{"formula": "LiSmO2", "sg": "C2/m", "xc": "DFT-r2SCAN", "calculated density [g/cm³]": 6.62, "decomposition energy (negative if stable) [meV per atom]": 15, "observed": "LiSmO2 (δ, P21/c): density = 6.64 g/cm³ (powder, from unit cell)"}